Simulation summary

interstitial Ga near the a-HfO2/a-In3GaZn2O8 interface, 0.0 Å into the amorphous In3GaZn2O8 from interface 2, bonded to 4 O at charge +3, bonded to 1 Ga + 3 O at charge +1 | HSE06 (remark: one site in one model; one charge is only metastable; includes a wider rearrangement of the stack; not converged with the cell's size; this method missed its lab check; includes rebonding) | optical (vertical) transition level ε_opt(+2→+3) with respect to the valence band maximum of amorphous In3GaZn2O8 0.92 eV | Franck-Condon relaxation energy in charge state +3 after the vertical transition from +2 3.16 eV | offset ΔQ of the potential energy minima in the configuration coordinate diagram, +3/+2 25.1 amu^½ Å